First-principles data

* single Se atom on suspended graphene containing a 21.8° pentagon-heptagon tilt grain boundary: RPBE-D3(0) on r2SCAN+rVV10 geometries (remark: r2SCAN+rVV10 missed the one such barrier measured; bonds of the sheet break open; partly strain, at r2SCAN+rVV10's lattice constant) relative energy ΔE at the permeation TS (vs. free atom) 5.36 eV